compound, case, functional, remark, "log10 of the equilibrium fractional coverage by the intact molecule, ignoring reactions (250 °C)"
clean Cu(111) surface, "dimethylbis(methylcyclopentadienyl)hafnium adsorbed on a full inhibitor layer of aniline (bound by aniline → C6H6N* + ½ H2; 5.4 per nm²), less one molecule per cell,, cell footprint 1.48 nm², gas pressure set to 10 Pa", transition-state theory on optB88-vdW//r²SCAN+rVV10, not checked against measurements; with estimated vibrations, -6.9
bare TiN(100), "dicarbonyl(cyclopentadienyl)(ethyl)ruthenium adsorbed on a full inhibitor layer of bis(dimethylamino)dimethylsilane (bound by SiMe2(NMe2)2 → SiC4H12N* + C2H6N*; 1.1 per nm²), less one molecule per cell,, 1.78 nm² cell, gas at 10 Pa", transition-state theory on r²SCAN+rVV10, not checked against measurements; with estimated vibrations, -4.1
clean W(110) surface, "H2 adsorbed on a full inhibitor layer of CF3COOH (bound by CF3COOH → C2OF3* + O* + ½ H2; 3.4 per nm²), cell footprint 1.48 nm², gas pressure set to 10 Pa", transition-state theory on r²SCAN+rVV10, this method missed its lab check on layers' densities and losses, -9.6
amorphous HfO2 surface bearing 6.7 OH groups per nm², "tris(methylcyclopentadienyl)yttrium adsorbed, cell footprint 1.19 nm², gas pressure set to 10 Pa", transition-state theory on rev-vdW-DF2//r²SCAN+rVV10, not checked against measurements; crowded by its periodic images; one patch of a glass that a learned potential made, -3.9